First-principles data

Q: What does PET-OMat-S (machine-learned potential) give for La2O2Te (space group I4/mmm) (-2% biaxial strain in the (001) plane)?
A: The E_strained − E_unstrained is 8.661 meV atom⁻¹ and the mean in-plane stress σ_∥ (positive = tensile) is -3.176 GPa.

Q: What does r²SCAN give for In2GaAl2P5 (space group R3m, no. 160) (uniaxial strain ε = +2.4% along [1-100])?
A: The E_strained − E_unstrained is 4.626 meV atom⁻¹ and the σ_uniaxial (tensile > 0) is 2.759 GPa.

Q: What does GGA-PBE give for GaAlP2 (space group Cm) (+0.8% biaxial strain in the (001) plane)?
A: The E_strained − E_unstrained is 1.334 meV atom⁻¹ and the mean in-plane stress σ_∥ (positive = tensile) is 1.203 GPa.

Task: estimate the MACE-MPA-0+D3(BJ) (machine-learned potential) result for ferroelectric LiNbO3 (space group R3c, no. 161) (uniaxial strain ε = -2% along [1-100]).
Answer: E_strained − E_unstrained 2.134 meV atom⁻¹ and σ_uniaxial (tensile > 0) -3.259 GPa

Task: estimate the CHGNet 0.3.0 (machine-learned potential) result for KNiP3O9 (space group R3, no. 146) (-1.5% isotropic strain within the (11-20) plane).
Answer: E_strained − E_unstrained 1.171 meV atom⁻¹ and mean in-plane stress σ_∥ (positive = tensile) -0.878 GPa

Task: estimate the GFN1-xTB (tight binding) result for InAs (+2% strain along the [111] axis, no transverse cell relaxation).
Answer: E_strained − E_unstrained 2.711 meV atom⁻¹ and σ_uniaxial (tensile > 0) 1.534 GPa

Q: What does Tersoff (force field) give for ordered Ge0.375Si0.625 (space group Cm, no. 8) (uniaxial strain ε = +1.5% along [100])?
A: The E_strained − E_unstrained is 2.286 meV atom⁻¹ and the σ_uniaxial (tensile > 0) is 2.333 GPa.

Q: What does EAM (force field) give for ZrW2 (space group Fd-3m) (-1.2% uniaxial strain along [111])?
A: The E_strained − E_unstrained is 2.258 meV atom⁻¹ and the σ_uniaxial (tensile > 0) is -3.262 GPa.

Q: What does PET-OMat-S+D3(BJ) (machine-learned potential) give for Hf3ZrS5Se3 (space group Cm, no. 8) (+0.5% isotropic strain within the (100) plane)?
A: The E_strained − E_unstrained is 0.508 meV atom⁻¹ and the mean in-plane stress σ_∥ (positive = tensile) is 0.739 GPa.

Q: What does PET-OMAD-S (machine-learned potential) give for InGaPSb (space group R3m) (-1.5% biaxial strain in the (0001) plane)?
A: The E_strained − E_unstrained is 3.960 meV atom⁻¹ and the mean in-plane stress σ_∥ (positive = tensile) is -1.617 GPa.

Q: What does GGA-PBEsol give for Be2MgZn2O5 (space group Cm) (-1.5% biaxial strain in the (001) plane)?
A: The E_strained − E_unstrained is 2.649 meV atom⁻¹ and the mean in-plane stress σ_∥ (positive = tensile) is -2.953 GPa.

Q: What does GGA-PBE give for a two-dimensional (2D) nanosheet of ordered In0.5Ga0.5Se (+1.6% uniaxial strain along the shortest lattice vector)?
A: The E_strained − E_unstrained is 1.250 meV atom⁻¹ and the uniaxial stress (tension positive) is 0.824 N/m.

Task: estimate the r²SCAN+D3(BJ) result for Sn5ZnO6 (space group Pmm2, no. 25) (uniaxial strain ε = -1% along [010]).
Answer: E_strained − E_unstrained 0.172 meV atom⁻¹ and σ_uniaxial (tensile > 0) -0.280 GPa

Task: estimate the GGA-PBE result for a sheet of HfSnS2Se2 (-1% uniaxial strain in its plane, at right angles to a shortest lattice vector).
Answer: E_strained − E_unstrained 0.679 meV atom⁻¹ and uniaxial stress (tension positive) -0.534 N/m

Q: What does DFT-LDA give for NbMo3S8 (space group Imm2, no. 44) (-2.4% strain along the [100] axis, no transverse cell relaxation)?
A: The E_strained − E_unstrained is 7.687 meV atom⁻¹ and the σ_uniaxial (tensile > 0) is -6.079 GPa.

Task: estimate the CHGNet 0.3.0 (machine-learned potential) result for corundum-type Cr2O3 (-3% isotropic strain within the (0001) plane).
Answer: E_strained − E_unstrained 15.00 meV atom⁻¹ and mean in-plane stress σ_∥ (positive = tensile) -7.788 GPa